When IrCoW2 (Pmma) (superlattice with a 2 + 2 repeat) is calculated with r²SCAN, the enthalpy of formation is 0.0 eV/atom.